According to HSE06 with spin-orbit coupling where it matters, over all directions, CuCd2GaTe4 in I-4 (carriers: electrons) has a CBM effective mass of 0.10 mₑ. At the r2SCAN, without spin-orbit coupling, over all directions level, tetragonal ZnCd₂MgTe₄ in I4̄ shows a CBM effective mass of 0.14 mₑ. According to HSE06 with spin-orbit coupling where it matters, over all directions, rhombohedral ZrMgO₃ in R3c (carriers: electrons) has a CBM effective mass of 1.99 mₑ. According to HSE06 with spin-orbit coupling where it matters, over all directions, tetragonal Y₂Ge₂O₇ (carriers: electrons) has a CBM effective mass of 0.47 mₑ. According to HSE06 with spin-orbit coupling where it matters, over all directions, MgZnSnO4 in Imma has a CBM effective mass of 0.30 mₑ. According to HSE06 with spin-orbit coupling where it matters, over all directions, tetragonal PrAsO₄ in I4₁/a (remark: without spin-orbit coupling) has a CBM effective mass of 0.69 mₑ. At the r2SCAN+rVV10 level, cubic Bi₄Au₃Nd₃ in I4̄3d shows a CBM effective mass of 0.20 mₑ. According to r2SCAN, without spin-orbit coupling, over all directions, hexagonal Al₂AuAgO₄ in P6̄m2 has a CBM effective mass of 0.58 mₑ. At the HSE06 with spin-orbit coupling where it matters, over all directions level, Ti2SnO6 in P-31m shows a CBM effective mass of 0.83 mₑ. According to HSE06 with spin-orbit coupling where it matters, over all directions, Pt₂Tl₂O₇ pyrochlore has a CBM effective mass of 0.47 mₑ. According to HSE06 with spin-orbit coupling where it matters, over all directions, spinel Ga₂MgO₄ in Fd3̄m has a CBM effective mass of 0.31 mₑ. According to HSE06 with spin-orbit coupling where it matters, over all directions, rhombohedral TaInMg₂O₆ in R3 has a CBM effective mass of 1.19 mₑ. At the r2SCAN, without spin-orbit coupling, over all directions level, monoclinic Bi₂Ba₂O₅ in P2₁/c shows a CBM effective mass of 0.62 mₑ. At the HSE06 with spin-orbit coupling where it matters, over all directions level, monoclinic Nb₂SrO₆ shows a CBM effective mass of 1.93 mₑ. At the r2SCAN+rVV10, without spin-orbit coupling, over all directions level, monoclinic ZnAg₂GeSeS₃ in Cm shows a CBM effective mass of 0.17 mₑ. At the r2SCAN, over all directions level, triclinic AlInCu₂Se₂S₂ in P1 shows a CBM effective mass of 0.17 mₑ. According to r2SCAN+U+rVV10, without spin-orbit coupling, over all directions, InCrO3 in Pnma has a CBM effective mass of 0.36 mₑ. According to r2SCAN+rVV10, without spin-orbit coupling, over all directions, tetragonal AlLiGeSe₄ in I4̄ has a CBM effective mass of 0.55 mₑ. At the HSE06 with spin-orbit coupling where it matters, over all directions level, orthorhombic In₆Sr₄O₁₃ in Iba2 shows a CBM effective mass of 0.35 mₑ. At the r2SCAN, without spin-orbit coupling, over all directions level, Mg2VN3 in Cmc21 shows a CBM effective mass of 1.46 mₑ. According to r2SCAN+rVV10, without spin-orbit coupling, over all directions, tetragonal ZnSrSe₂ in P4̄m2 has a CBM effective mass of 0.21 mₑ. According to HSE06 with spin-orbit coupling where it matters, over all directions, tetragonal Ga₂GeS in I4̄2d (carriers: electrons) has a CBM effective mass of 0.10 mₑ. At the HSE06 with spin-orbit coupling where it matters, over all directions level, Ba2Sc2O5 in Pbam shows a CBM effective mass of 1.09 mₑ. According to r2SCAN+rVV10, SrSiO3 in P-1 has a CBM effective mass of 0.49 mₑ. At the r2SCAN+rVV10 level, RbHg(NO3)Br2 in P63/mmc shows a CBM effective mass of 1.20 mₑ. At the r2SCAN+U+rVV10, without spin-orbit coupling, over all directions level, orthorhombic MoYO₃ in Pnma shows a CBM effective mass of 1.18 mₑ. According to r2SCAN+rVV10, without spin-orbit coupling, over all directions, YAg3Te3 in R-3 has a CBM effective mass of 0.36 mₑ. According to r2SCAN+rVV10, without spin-orbit coupling, over all directions, monoclinic ZnCa₂S₃ in Cc has a CBM effective mass of 0.61 mₑ. According to r2SCAN, without spin-orbit coupling, over all directions, orthorhombic WMg₃N₄ in Pmn2₁ has a CBM effective mass of 3.87 mₑ. At the HSE06 with spin-orbit coupling where it matters, over all directions level, monoclinic Zr₄Sb₂O₁₁ in C2/c shows a CBM effective mass of 1.03 mₑ. At the HSE06 with spin-orbit coupling where it matters, over all directions level, wolframite TaInO₄ shows a CBM effective mass of 1.09 mₑ. According to r2SCAN+rVV10, without spin-orbit coupling, over all directions, triclinic In₂TeS₅ in P1 has a CBM effective mass of 1.00 mₑ.